DFT results

formula  space group  system  functional  remark  result
Ta(NMe2)5 adsorbed on TiN(111), with a full layer of NH in the places of the next N  -  coverage 0.68 per nm², intact  rev-vdW-DF2  not checked against measurements; an idealized termination  adsorption energy E_ads (negative = exothermic) -0.69 eV
the gas-phase dissociative electron attachment e⁻ + Sc(SiMe3)Cl2 → Sc(SiMe3)Cl + Cl⁻  -  -  B2GP-PLYP-D3(BJ)//ωB97X-D3(BJ)  not checked against measurements  thermodynamic threshold (T = 0 K) 1.81 eV
an As dangling bond (backed by two Ga and one Al) near the interface of Al2O3 on As-terminated GaAs(001)  -  1.0 Å into the GaAs from interface 2, the lower As-terminated (001) face of GaAs against Al2O3, total charge 0, reaction: among the atoms of As• + HF, a step that breaks As-H and Al-F and forms As-H and Al-F  HSE06 + transition-state theory with a kT/h prefactor  one path at one site in one model; a more direct path may be much lower; the dangling bond's spin starts on another atom; an end point may not be fully relaxed; more than one step, with one saddle converged; not checked against measurements  log10(k_f/s⁻¹) with zero-point energy correction at 125 °C -12.0; log10(k_f/s⁻¹) with zero-point energy correction at 400 °C -1.6; log10(k_rev/s⁻¹) with zero-point energy correction at 125 °C 2.0; log10(k_rev/s⁻¹) with zero-point energy correction at 400 °C 6.7
amorphous In-Ga-Zn oxide (In:Ga:Zn = 3:1:2)  -  O atom (bonded to 2 In and 1 Zn; to 2 In and 2 Zn without the defect; 2.47 Å from the defect) at interstitial H (charge +1; as a hydroxyl; nearest metals Zn at 2.5 Å, In at 2.5 Å, Zn at 2.7 Å, In at 2.8 Å and Ga at 3.5 Å)  HSE06 on r2SCAN geometries  such values missed their lab check; a learned potential made the glass; includes a lasting rearrangement of the glass  electric quadrupole coupling constant C_Q of the O-17 nucleus 6.12 MHz
orthorhombic CuS  Cmcm  r2SCAN structure, axes a < b < c  LAK + Boltzmann transport with a constant mean free path  the same calculation in r2SCAN missed its lab check; so anisotropic that a polycrystal's value can lie far from the mean  weak-field ordinary Hall coefficient at 295 K with the magnetic field along the a axis 3.61 ×10⁻¹⁰ m³/C; weak-field ordinary Hall coefficient at 295 K with the magnetic field along the b axis 4.13 ×10⁻¹⁰ m³/C; ordinary Hall resistivity per unit field ρ_H/B at 295 K for weak B along c (negative for electron-like conduction) 6.52 ×10⁻¹⁰ m³/C; orientation-averaged normal Hall coefficient at 295 K (low field, negative for n-type conduction) 4.75 ×10⁻¹⁰ m³/C
amorphous HfO₂ on an amorphous InGaZnO₄ substrate  -  Zn atom (bonded to 5 O at 1.96 to 2.27 Å; 2.7 Å from the defect's centre; 0.3 Å into the amorphous InGaZnO4 from the interface) at an O vacancy with added H (charge +3; 0.2 Å into the amorphous InGaZnO4 from the interface) in a stack  HSE06 ΔSCF  atoms' shifts narrowly missed their lab check; one small model of the interface; includes a wider rearrangement of the stack; atoms move off their sites; the passivant doesn't stay bonded at the defect  ΔBE (Zn 2p, same atom, with defect minus without) 0.20 eV
a-InGaZnO₄ (cooling rate 3 K/ps)  -  O atom (bonded to 2 In, 1 Ga and 1 Zn at 1.91 to 2.35 Å), defect-free, quenched sample 8  HSE06 on r2SCAN geometries  such values missed their lab check; a learned potential made the glass  electric quadrupole coupling constant C_Q of the O-17 nucleus -3.01 MHz
reaction Ru(acac)(CO)2* → Ru(CO)2* + acac* on Al-terminated RuAl(100)  -  acac: acetylacetonate  RPBE//rev-vdW-DF2  this method puts whole depositions too far uphill  reaction energy with each species adsorbed separately -0.36 eV
single layer of Ga₂Se₃ adopting an α-In₂Se₃-type lattice  -  at -2% biaxial strain, uniform polarization reversal at fixed lattice  DFT (LDA)  not checked against measurements; the gap closes away from the polar form, so it's sensitive to the k-mesh  switching barrier 80.61 meV per 5-atom cell
hydrogen transfer from adsorbed CH₃NCH₂ to the Si-terminated HfSi(210) surface (b < c < a setting) to form adsorbed CH₃NCH  -  -  harmonic transition-state theory on RPBE//rev-vdW-DF2  -  log10 k_f(200 °C) in s⁻¹ 7.5; log10 k_f(300 °C) in s⁻¹ 8.6; log10 k_f(400 °C) in s⁻¹ 9.3; log10 of the reverse rate constant in s⁻¹ at 300 °C, per site at unit coverages 8.9; log10 of the reactive uptake coefficient per gas-surface collision at T = 300 °C -4.3
the aqueous cleavage of the Si-O bond of SiF2-O in the ring SiF2O(SiH2O) (a cluster model of strained SiO2) by HF  -  3 further explicit waters, etchant at 1 mol/L, an alternative to the lowest path found, associative path  LC-ωPBE-D3(BJ)/SMD//B3LYP-D4  this method missed its lab check; rough, as a constrained structure stands in for a saddle  Gibbs free energy barrier at 25 °C (largest rise from the reactants or any preceding minimum) 38.4 kJ mol⁻¹
ordered Hf₀.₅Zr₀.₅O₂  Pc  Ca interstitial migration, an ordered alloy, path: the lowest for long-range travel along one line, charge +2  DFT (r2SCAN)  depends on the cell's size; not checked against measurements  migration energy ΔE_m 2.24 eV
HfCp(NMe2)3 adsorbed on fluorinated monoclinic HfO2(001), with 7.6 bridging F per nm²  -  coverage 0.95 per nm², intact  r2SCAN+rVV10  not checked against measurements; one of several forms of this termination; the surface is metastable, as it has a lower form  adsorption energy E_ads (negative = exothermic) -2.31 eV
(100)-oriented Si₀.₅Ge₀.₅ with a 2×1 surface whose dimer atoms each carry one H  -  etch step (*Ge)Si(OH)3 + H2O(g) → *GeH + Si(OH)4(g) (H2O breaking the last Si-Ge back bond; once the site has reacted with 2 H2O), at the Si that starts bonded to O at 1.63, O at 1.64, O at 1.64 and Ge at 2.39 Å, whose 2.39 Å bond breaks, 1.22 nm² cell  r2SCAN+rVV10  not checked against measurements; may include the relief of strain in an etched pit; one random arrangement of the alloy  reaction energy from separated reactants to separated products -0.90 eV; reaction energy from separated reactants to adsorbed products -1.30 eV; E_des of the gaseous product 0.41 eV
bare Mo(110) versus amorphous Si3N4 with 4.3 NH2 and 4.3 NH per nm²  -  initial uptake of MoO2Br2 after the inhibitor bis(dimethylamino)dimethylsilane (100 Pa; a layer with a one-molecule gap in each cell wherever it stays), precursor at 10 Pa  transition-state theory on rev-vdW-DF2//r2SCAN+rVV10 (no better than guessing on published processes)  this method missed its lab check on sticking probabilities; first steps on ideal surfaces, not a film's selectivity; one patch of a glass that a learned potential made; the slab has a lower form; this approach missed its lab check on selectivity; uptake on Mo(110) is rough  log10[uptake rate on Mo(110) / uptake rate on Si₃N₄] at 250 °C 0.0; log10[uptake rate on Mo(110) / uptake rate on Si₃N₄] at 400 °C 0.1; log10[uptake rate on Mo(110) / uptake rate on Si₃N₄] at 550 °C 0.3
gas-phase dissociative electron attachment e⁻ + Se(iPr)2 → Se(iPr) + iPr⁻  -  -  B2GP-PLYP-D3(BJ)//ωB97X-D3(BJ)  not checked against measurements  thermodynamic threshold (T = 0 K) 2.85 eV
gas-phase reaction CH3CHCO → CH2CHCO + H  -  -  ωB97M-V//PBE0-D3(BJ)  not checked against measurements  reaction enthalpy at 298 K 374.0 kJ mol⁻¹
polar orthorhombic (Pca21) HfO₂ with Al on 6.25% of the cation sites and compensating vacancies on 1.56% of the O sites  -  (001) film at -2% biaxial strain, one quasi-random Hf30Al2O63 cell  r2SCAN+rVV10  -  unit-cell volume per cation site 31.93 Å³; mean polar shift of the anions from ideal fluorite positions 0.259 angstrom; (σ_xx + σ_yy)/2 with z along the plane normal, tensile positive -9.6 GPa
Ni interstitial impurity inside a free-standing trigonal-prismatic (2H) WSe₂ monolayer  -  -  dielectric-dependent range-separated hybrid r2SCAN  the same atoms are lower as another defect; such values missed their lab check  (0/-) CTL above the VBM 2.31 eV; (0/-) CTL below the CBM 0.27 eV; ε(0/-1) vs. vacuum -3.46 eV
polar tetragonal (P4mm) KNbO₃(001) slab between the (001) faces of two short-circuited platinum electrodes  -  17 cation planes thick, ending in KO, fcc Pt strained to fit the film, abrupt single-domain model  LDA on r2SCAN+rVV10 geometries  the same calculation in HSE06 missed its lab check; a band edge may be pinned at the Fermi level  electron SBH at the interface on the tail side of the polarization vector 0.97 eV; Φ_n (P pointing toward the interface) 0.21 eV; hole injection barrier at the electrode from which the polarization points away 0.55 eV; hole Schottky barrier height with polarization pointing toward the interface 1.31 eV
fragmentation of an isolated HfF₃(NH₂) molecule into HfF₃⁻ and NH₂ upon electron attachment  -  -  PBE0-D3(BJ)//ωB97X-D3(BJ)  not checked against measurements  thermodynamic threshold (T = 0 K) 3.39 eV
amorphous Ga2O3  -  O atom (of a hydroxyl; neighbours Ga at 2.01 Å (which has 5 O), Ga at 2.07 Å (5 O); H at 0.974 Å; 0.97 Å from the defect) at interstitial H (charge +1; as a hydroxyl; nearest metals Ga at 2.5 Å, Ga at 2.6 Å, Ga at 2.6 Å, Ga at 3.2 Å and Ga at 3.3 Å)  LAK ΔSCF on r2SCAN geometries  a learned potential made the glass; without the cell's charged background, about 0.2 eV higher per unit of positive charge  O 1s core-level binding energy shift relative to the O average in the defect-free film 1.30 eV
initially bare Ni(110), after adsorbing 17.7 H per nm²  -  reaction H(g) → H(surface), 0.68 nm² cell  RPBE//r2SCAN+rVV10  r2SCAN+rVV10 missed its lab check; its electronic state is in doubt  mean ΔE_rxn from zero up to this coverage -2.54 eV
Si₃₆O₇₅H₆ model of amorphous SiO₂ with a 1:6 OH-to-Si ratio  -  reaction Si-O + H2O → Si-OH + H-O of one molecule with one Si-O bond, at the bond with the lowest transition state found  r2SCAN+rVV10  barely checked against measurements; the glass is a bond-switching model; probably about 0.2 eV too low, to judge by coupled cluster on molecules  activation barrier ΔE‡ referenced to the molecule's most stable precursor state at the bond 0.74 eV